DFT results

Ag2 Cl6 Pb1 Sn1 (No. 146) by r²SCAN+rVV10 -> conduction-band effective mass parallel to the ab plane 1.4 mₑ, effective electron mass in the c direction 2.1 mₑ